Simulation summary

aqueous [NbOF(OH)4]²⁻ ion, S = 0 state in an octahedral environment by ωB97M-V/SMD//B3LYP-D4 with no outer waters → Wiberg bond index (WBI) between Nb and F 0.34, Wiberg bond order between Nb and the oxo ligand 1.65, minimum niobium–hydroxide Wiberg bond index 0.58, largest Nb–hydroxide Wiberg bond order 0.69